Computed values

1. bismuth selenoiodide in Pnma: DD-r2SCANH with spin-orbit coupling calculated band gap 1.5 eV [experiment: optical gap 1.3 eV (light polarised E parallel to c)]
2. Po3O4Te2 in R-3m: HSE calculated band gap 1.5 eV
3. CsRbPtP2 in Cmcm: HSE calculated band gap 1.6 eV
4. LiTaMoO6 in P-421m: r²SCAN calculated band gap 2.7 eV
5. Rb3AlF6 in Fm-3m: GGA-PBE calculated band gap 6.1 eV
6. Ge(TeO3)2 in P21/c: GGA-PBE calculated band gap 3.9 eV
7. RbAgCl4 in I4/mcm: HSE calculated band gap 1.9 eV
8. Mg(SO3F)2·2H2O in P-1: HSE06+D3 calculated band gap 7.9 eV
9. NaMgAs in Pnma: DD-RSH-CAM with spin-orbit coupling calculated band gap 2.1 eV
10. Fe2Ga2S5 in P-3m1: HSE calculated band gap 1.9 eV
11. TlAlSe2 in I4/mcm: HSEsol calculated band gap 0.8 eV
12. Ti2RuSn in F-43m: GGA-PBE calculated band gap 0.0 eV
13. Pt5Al3 in Pbam: r²SCAN calculated band gap 0.0 eV
14. MgGaSe2Br in P63mc: r2SCAN+rVV10 calculated band gap 1.5 eV
15. CaBe2P2 in P-3m1: HSEsol calculated band gap 1.3 eV
16. spinel-type dilithium molybdate: G0W0 with spin-orbit coupling calculated band gap 6.6 eV